Simulation summary

| crystal | space group | system | functional | remark | result |
|---|---|---|---|---|---|
| SiO2(101) (α-cristobalite, single SiOH: 4.9 nm⁻²) | - | surface O atom (bonded to H and Si, and to Hf of the adsorbate; donating an H bond to O; level with the adsorbate-free surface's top heavy atom) beside the adsorbed product of the step O-HfCl3* + H2 → O-HfHCl2* + HCl (earlier: HfCl4 binds at O-H and loses Cl as HCl), θ = 0.61 nm⁻² | r2SCAN ΔSCF on r2SCAN+rVV10 geometries | its lab check passed, but had no case like this; the product may have lower forms | EB(O 1s) (adsorbate-free surface E_vac = 0, calibrated to one experimental line) 539.37 eV; EB(O 1s) − EB(substrate O 1s) 1.40 eV; O 1s BE shift from the substrate line (initial-state part only) 1.30 eV; final-state component of the O 1s CLS (referenced to the substrate line) 0.10 eV |
| CoCp2 adsorbed on Co(0001) | - | - | optB88-vdW//rev-vdW-DF2 | the same calculation in rev-vdW-DF2 missed its lab check on binding energies | harmonic free energy of adsorption at 10 Pa and 200 °C -0.05 eV; harmonic free energy of adsorption at 10 Pa and 300 °C 0.22 eV; harmonic free energy of adsorption at 10 Pa and 400 °C 0.49 eV |
| amorphous In-Ga oxide (In:Ga = 1:1) | - | O atom (bonded to 2 In and 2 Ga; 2.73 Å from the defect) at an O vacancy holding one H (charge +1; as H on metal; the missing O was bonded to 1 In and 2 Ga; nearest metals Ga at 1.8 Å, Ga at 2.2 Å, In at 2.5 Å, Ga at 2.8 Å and In at 3.6 Å) | LAK on r2SCAN geometries | such values missed their lab check; a learned potential made the glass | ¹⁷O C_Q -2.89 MHz |
| dissociative ionization of gaseous RuBr3 into RuBr2 + Br⁺ + 2 e⁻ by electron impact | - | - | CCSD(T)//ωB97X-D3(BJ) | not checked against measurements | thermochemical threshold Eth(0 K) 13.62 eV |
| cubic C | Fd-3m, no. 227 | substitutional Ru, total spin moment of 0 μB in the 0 charge state and 1 μB in the -1 charge state | HISS | - | mass-weighted structural difference ΔQ = (Σ mi ΔR_i²)^½ between charge states 0 and -1 1.60 amu^½ Å; max. atomic displacement, 0/-1 0.15 Å |
| zinc-blende AlP | - | Ge-for-P substitution, [defect] = 1×10²⁰ cm⁻³, q = -1, ignoring scattering from mobile carriers | HSE06 (partly with r2SCAN force constants) + T-matrix and Boltzmann transport | the same calculation in r2SCAN missed its lab check on dopants that give free carriers | lattice thermal conductivity at 300 K with defect scattering from the mass difference only 67.2 W/(m K) |
| isolated neutral Lu–W atom pair | - | ΔE = E_pair − ΣE_atom, lowest electronic state identified | scalar-relativistic r2SCAN | not checked against measurements | interatomic potential energy U(r) at r = 0.9 Å 432.8 eV; interatomic potential energy U(r) at r = 1 Å 255.0 eV |
| hydroxylated anatase TiO2(001) with 4.7 terminal OH/nm² | - | reaction OH* + CF3COOH → O2CCF3* + H2O (surface group's replacement), periodic surface cell, 1.28 nm² | ωB97M-V//r2SCAN+rVV10 | not checked against measurements; a higher saddle may lie on the way; the saddle covers only a later part of the step | activation energy with respect to the adsorbed reactant 0.04 eV; ETS relative to separated reactants -0.81 eV; reverse activation barrier measured from the adsorbed final state 0.00 eV; energetic span of the reaction path, desorption included (largest rise from any state to a later one) 0.73 eV |
| tetragonal Cu2PTi | I4_1/amd, no. 141 | crystal structure from r2SCAN | r²SCAN | - | ρ₀λ product along a (constant mean free path approximation) 15.1 ×10⁻¹⁶ Ω m²; resistivity–mean free path product for transport along c, constant-λ approximation 23.5 ×10⁻¹⁶ Ω m²; ratio λ/⟨σ⟩ of mean free path to direction-averaged conductivity (constant λ) 17.1 ×10⁻¹⁶ Ω m² |
| amorphous oxide with a metal composition of In:Ga:Zn = 3:1:2 | - | O atom (bonded to 1 Ga and 3 Zn; 3.41 Å from the defect) at an O vacancy holding one H (charge +1; as H on metal; the missing O was bonded to 2 In and 1 Ga; nearest metals Ga at 1.8 Å, In at 2.2 Å, In at 2.4 Å, Ga at 3.4 Å and Zn at 3.5 Å) | r²SCAN | such values missed their lab check; a learned potential made the glass | ¹⁷O C_Q 0.62 MHz; EFG asymmetry parameter η 0.44 |
| reaction Ta(N(CH3)2)4(NH2)* → Ta(N(CH3)2)4(NH)* + H* on N-terminated ε-TaN(10-11) | - | - | harmonic transition-state theory on r2SCAN+rVV10//rev-vdW-DF2 | the same calculation in rev-vdW-DF2 missed its lab check on barriers | base-10 logarithm of the forward reaction rate constant in s⁻¹ at 200 °C 6.6; base-10 logarithm of the forward reaction rate constant in s⁻¹ at 300 °C 7.7; base-10 logarithm of the forward reaction rate constant in s⁻¹ at 400 °C 8.5; log10 of the reverse reaction rate per site in s⁻¹ at unit coverages and 300 °C -7.3 |
| clean RuAl(110) surface | - | surface Ru atom (bonded to 6 Al and 4 Ru, and to Si of the adsorbate; 0.1 Å above the adsorbate-free surface's top heavy atom; one of 2 alike) beside intact adsorbed SiH2, θ = 1.00 nm⁻² | r2SCAN ΔSCF on r2SCAN+rVV10 geometries | its lab check passed, but had no case like this; its calibration, in a metal, may not carry over; at best metastable, as a reacted form is lower | Ru 3d5/2 binding energy (referenced to the Fermi level, calibrated to one measured line) 278.80 eV |
| the aqueous cleavage of the Hf-O bond of Hf(OH)3-OAl(OH)2(H2O) (a cluster model of doped or mixed HfO2) by water | - | 3 further explicit waters, in pure water, hydrolysis | r2SCAN-D4/SMD//B3LYP-D4 | this method missed its lab check; the change with temperature is unreliable; the metal has fewer neighbors than in many solids, so may react far more easily than its film; the metal may hold too few waters; ωB97M-V's barriers on metals are below measured ones; forms with a further bridge, which can be much lower, were left out | common logarithm of the transition-state theory (TST) rate per bond per second in pure water at 80 °C 4.6; common logarithm of the transition-state theory (TST) rate per bond per second in pure water at 160 °C 5.9 |
| β-Ga2O3 | C2/m | N on O's site, charge +2, spin 1/2, on the O site with 3 Ga at a mean 1.91 Å, about C1 symmetry, nucleus: O with 1 N at 1.35 Å and 1 Ga at 1.96 Å, 1.35 Å from the atom with the most spin | r2SCAN on HSE06 geometries | in a test radical the isotropic part was over 25% off the all-electron value | ¹⁷O isotropic hyperfine coupling constant -41.8 MHz; ¹⁷O anisotropic HFCC A_aniso (A∥ = A_iso + 2A_aniso) -42.5 MHz |
| Mo2C | Pbcn | W migration by the vacancy mechanism, on Mo's site, paired with a vacancy of Mo, axes a < c < b | RPBE on r2SCAN geometries | the same calculation in r2SCAN missed its lab check | Ea for diffusion at constant cv 2.62 eV |
| hydroxylated wurtzite ZnO(0001) (5.6 bridging OH/nm²) | - | surface Zn atom (bonded to 3 O, and to N of the adsorbate; 0.7 Å below the adsorbate-free surface's top heavy atom) beside the adsorbed product of the step O-H* + Hf(NMe2)4 → O-Hf(NMe2)3* + HNMe2, θ = 0.92 nm⁻² | PBEsol ΔSCF on r2SCAN+rVV10 geometries | its lab check passed, but had no case like this; the slab has an unscreened polarization field; the slab's own field lowers the top's lines by roughly 0.2 eV against the substrate's; the product may have lower forms | EB(Zn 2p3/2) − EB(substrate Zn 2p3/2) -0.08 eV |
| C2H4* → CH2CH* + H* on Rh(111) precovered with 4.0 CH/nm² | - | cell cross-section 1.01 nm^2 | optB88-vdW//rev-vdW-DF2 | the same calculation in rev-vdW-DF2 missed its lab check on clean surfaces' barriers | activation energy (Ea) relative to the adsorbed reactant state 0.44 eV; reverse activation energy relative to the separately adsorbed products 0.43 eV; TS energy shift, covered minus clean surface, gas-referenced 0.07 eV |
| gas-phase reaction HCl + cyclo[OSiH2OSiH2OSiH2OSiH2] → HOSiH2OSiH2OSiH2OSiH2Cl | - | second reactant: a molecular model of a siloxane ring of four Si; surface modeled: silica | ωB97X-D3(BJ) | - | H···Cl separation in the product after cleavage of this bond 4.16 Å; Mayer bond order (MBO) of the cleaved H–Cl bond in the product 0.00; H-O distance in the product (new bond) 0.96 Å; Mayer bond order of the product's new hydrogen–oxygen bond 0.93; Si-Cl distance in the product (new bond) 2.06 Å; Mayer bond order of the product's new silicon–chlorine bond 1.10 |
| amorphous oxide with a metal composition of In:Ga:Zn = 5:1:3 | - | O atom (neighbours Zn at 2.11 Å (which has 4 O), In at 2.12 Å (5 O), Zn at 2.20 Å (5 O), In at 2.32 Å (5 O); 2.54 Å from the defect) at an O vacancy (charge +2; the missing O was bonded to 3 In; nearest metals In at 2.3 Å, In at 2.6 Å, In at 2.6 Å, Zn at 2.9 Å and In at 2.9 Å), spectrum broadened by 1 eV, photon energies calibrated using the experimental ZnO peak | r2SCAN with half a core hole | not checked against measurements; a learned potential made the glass | X-ray absorption cross-section σ at O K-edge peak 1 of 2 1.06 Mb; absolute height of the 2nd of 2 peaks in the oxygen K-edge absorption spectrum 1.08 Mb |
| vapor-phase elimination of atomic I from IrO2I to give IrO2 | - | - | PBE0-D3(BJ)//ωB97X-D3(BJ) | not checked against measurements | BDE at 0 K 2.63 eV |
| Cu at the (10-12)[1-210] symmetric tilt boundary in hexagonal close-packed Ru | - | occupying Ru lattice sites, 1.46 solutes per nm² | PBEsol + Landauer transport | the same calculation in r2SCAN missed its lab check on pure metals' clean boundaries; may not be converged | change in specific resistance relative to the clean grain boundary -0.009 fΩ m²; specific resistance 0.535 fΩ m²; mean probability of electron backscattering at the interface 48.1 %; Landauer conductance per unit cross-sectional area 0.8989 ×10¹⁵ S/m² |
| bare (110) face of tungsten | - | isopropoxodimethylaluminium adsorbed on a full inhibitor layer of bis(dimethylamino)dimethylsilane (bound by SiMe2(NMe2)2 → SiC4H12N* + C2H6N*; 1.3 per nm²), less one molecule per cell,, simulation cell cross-section 1.48 nm² | r2SCAN+rVV10 | - | d_min(Al_molecule–W_surface) 2.74 Å; d_min(O_molecule–W_surface) 2.10 Å; elevation of the precursor's Al above the highest non-hydrogen atom of the undisturbed layer -1.3 Å; net molecular charge in the adsorbed state (Bader partitioning) -0.07 e |
| monoclinic GaInO4Zn | P2/m, no. 10 | complex formed by an O interstitial and a Ga-on-Zn antisite, Ga and Zn ordered in rows, charge 0, spin 1/2, about C1 symmetry, nucleus: Ga with 5 O at 1.88 to 1.92 Å, part of the defect, 1.88 Å from the atom with the most spin | HSE | this charge is never the stable one; the isotropic part lacks core polarization | principal value of A(⁶⁹Ga) closest to zero -101 MHz; intermediate-magnitude principal value of the ⁶⁹Ga hyperfine tensor -106 MHz; largest-magnitude principal value of the ⁶⁹Ga hyperfine tensor -110 MHz |
| perovskite SrTiO3 with 5 Sn for Ti in 8 formula units | - | one quasi-random cell, stress-free, space group P1, pseudocubic axes a ≤ b ≤ c | GGA-PBEsol | not checked against measurements | a-axis length 3.981 Å; lattice constant b 3.990 Å; c-axis length 3.994 Å; cell volume per formula unit 63.43 Å3; mean octahedron–anion–octahedron bond angle 161.1 degrees; maximum deviation of the cell angles from 90° 0.1 degrees |